Computed values

compound; symmetry; method; remark; result; experimental value
tetragonal Cs4NiO4; I-4; r2SCAN+U; the magnetic order is undecided; magnetic moment 0.22 Bohr magnetons per atom; -
TiO; P-62m; r2SCAN+U; -; "shear modulus G 134 GPa; Young's modulus 326 GPa"; -
orthorhombic ordered Mg0.75Hg0.25Sb2; C222; r2SCAN+rVV10; -; formation energy per atom -0.15 eV atom⁻¹; -
tetrarooseveltite (bismuth arsenate); -; r2SCAN+rVV10; -; "theoretical density 7.67 g/cm³; energy above the convex hull of competing phases -147 meV per atom; cohesive energy 4.30 eV atom⁻¹"; density = 7.64 g/cm³ (tetrarooseveltite, scheelite type, from X-ray cell)